{"formula": "In2NbVO8", "sg": "I-4", "xc": "RPA@r2SCAN", "ΔE_f [eV atom⁻¹]": -2.2}
{"formula": "Sn₂Ga₃RhY₃", "case": "slab model of the (10-10) surface, thickness: approx. 12 Å, indexing: ordered cell, substitution: Pb for outermost Sn", "xc": "optB86b-vdW", "computed VBM–CBM gap [eV]": 0.0}
{"formula": "CaMgCu2P2", "sg": "P-3m1", "xc": "PET-OMAD-S (machine-learned potential)", "compression modulus [GPa]": 83}
{"formula": "rhombohedral W₄Nb₃", "sg": "R3, no. 146", "case": "V_{W} (q = 0) (site 2 of 2), supercell of 35 atoms", "xc": "HISS", "DOS near E_F (about ±0.4 eV) [states/eV per atom]": 0.567}
{"formula": "monoclinic GaAuAg₂F₆", "sg": "C2/m, no. 12", "xc": "r2SCAN+D3(BJ)-ATM", "computed VBM–CBM gap [eV]": 1.8}
{"formula": "orthorhombic Sn₃Ge₇", "sg": "Imm2, no. 44", "case": "V_{Sn} (q = 0) (site 3 of 3), supercell size: 30 atoms, chemical potential limit: Sn-rich", "xc": "hybrid DFT (HSE06)", "remark": "doubtful: it includes the strain energy of another functional's geometry", "defect formation enthalpy ΔH_f [eV]": 3.1}
{"formula": "anticotunnite cesium sulfide", "case": "(110) face, 13.5 Å thick layer", "xc": "DFT-PBEsol", "E_vac − E_VBM [eV]": 2.7}
{"formula": "monoclinic Sc₄Fe₂Si₃Ge", "sg": "Cm, no. 8", "xc": "hybrid DFT (HSE06)", "remark": "doubtful: it includes the strain energy of another functional's geometry", "FeSc₂Si₂–FeSc₂Ge₂ mixing energy (Immm endmembers as reference) [meV atom⁻¹]": 60.68}
{"formula": "Ni3Sn-type InTi₃", "case": "Zr_{In}, 25% Zr substitution", "xc": "AM05", "DOS near E_F (about ±0.4 eV) [states/eV per atom]": 1.245}
{"formula": "cubic DyBa₂SbS₆", "sg": "Fm-3m, no. 225", "xc": "MACE-MPA-0 (machine-learned potential)", "compression modulus [GPa]": 65}
{"formula": "tetragonal Al₂CuPt₂MnTi₂", "sg": "P-4m2, no. 115", "case": "V_{Cu} (q = 0), 32 atoms per supercell, pure elements as reference", "xc": "DFT-PBEsol", "defect formation enthalpy ΔH_f [eV]": 0.1}
{"formula": "Pd3Ag2S", "sg": "P4132", "xc": "DFT-PBEsol", "average volume per atom [Å^3/atom]": 16}
{"formula": "rhombohedral NiBa₃O₄", "sg": "R-3c, no. 167", "case": "Sn_{Ni}, substitution level 1/4", "xc": "revPBE0", "computed maximum gap around the Fermi energy [eV]": 3.958, "computed HOMO-LUMO energy gap ΔE_HL [eV]": 3.958, "net spin magnetization integrated over the cell [Bohr magnetons]": 6, "highest spin magnetic moment among all atomic sites [Bohr magnetons]": 1.556}
{"formula": "trigonal CaSrGe", "sg": "P31m, no. 157", "case": "Na_{Sr}, substitution level 1/9", "xc": "hybrid DFT (HSE06)", "computed HOMO-LUMO energy gap ΔE_HL [eV]": 0.000}
{"formula": "TaPd5Zn4", "sg": "P4/mmm", "xc": "PET-MAD-S 1.6 (machine-learned potential)", "ΔE_f [eV atom⁻¹]": -0.5}
{"formula": "CsMg3CdAs3", "sg": "Pmm2", "case": "neutral Mg vacancy (site 1 of 3), 32-atom cell, from the pure elements", "xc": "DFT (r2SCAN)", "defect formation enthalpy ΔH_f [eV]": 3.3}
{"formula": "tetragonal MnSe (manganese selenide)", "sg": "I-4m2, no. 119", "case": "Fe_{Mn}, substitution level 1/16", "xc": "DFT (r2SCAN)", "computed maximum gap around the Fermi energy [eV]": 0.836, "computed HOMO-LUMO energy gap ΔE_HL [eV]": 0.814, "expt.": "undoped MnSe (NaCl type, Fm-3m): band gap 2.5 eV"}
{"formula": "Cd3Zn5S2Te6", "sg": "Cm", "case": "neutral S vacancy (next to 1 Cd and 3 Zn), 32-atom cell", "xc": "DFT (r2SCAN)", "average outward displacement of the defect's nearest neighbors [Å]": 0.087, "maximum displacement of a host atom from its unrelaxed position [Å]": 0.832}
{"formula": "cubic perovskite TlMnCl3", "sg": "Pm-3m", "xc": "DFT (r2SCAN)", "computed maximum gap around the Fermi energy [eV]": 3.668, "computed HOMO-LUMO energy gap ΔE_HL [eV]": 3.668}
{"formula": "tetragonal AgTaF₆ (silver hexafluorotantalate)", "sg": "P4₂/mcm, no. 132", "case": "Br_{F} (site 1 of 2), substitution level 1/24", "xc": "hybrid DFT (HSE06)", "computed maximum gap around the Fermi energy [eV]": 4.457, "computed HOMO-LUMO energy gap ΔE_HL [eV]": 4.457}
{"formula": "rhombohedral Sb₂S₂Te", "sg": "R3m, no. 160", "case": "two-dimensional structure, 2 monolayers", "xc": "PBEsol+D3(BJ)-ATM", "remark": "doubtful", "EA [eV]": 4.0}
{"formula": "1T-hafnium disulfide", "case": "Ba_{Hf}, substitution level 1/9", "xc": "DFT (LDA)", "net spin magnetization integrated over the cell [Bohr magnetons]": 0.081, "highest spin magnetic moment among all atomic sites [Bohr magnetons]": 0.011}
{"formula": "tetragonal Ni₅Pt₄", "sg": "I4/mmm, no. 139", "case": "(100) face, 15.6 Å thick layer", "xc": "DFT (r2SCAN)", "magnetic moment [Bohr magnetons per atom]": 0.6}
{"formula": "tetragonal In₃NSb₂", "sg": "I-4m2, no. 119", "xc": "DFT-PBEsol", "ΔE_f [eV atom⁻¹]": 0.2}